Simulation summary

| Crystal | Case | Theory | Remark | Isotropic ¹⁴N hfcc [MHz] | Nitrogen-14 anisotropic hyperfine parameter (A∥ − a)/2 [MHz] | Quadrupolar coupling constant CQ for nitrogen-14 [MHz] | Voronoi atomic spin population ρ [electrons] |
|---|---|---|---|---|---|---|---|
| AlN (aluminum nitride) | Zn–Zn defect pair (Zn_Al–Zn_Al), charge 0, spin 1, about Cs symmetry, nucleus: N with 3 Al at 1.90 Å and 1 Zn at 2.30 Å, 3.16 Å from the atom with the most spin | PBEsol on HSE06 geometries | not a gapped ground state in this method; sensitive to the k-mesh | 5.87 | 9.24 | 3.30 | 0.414 |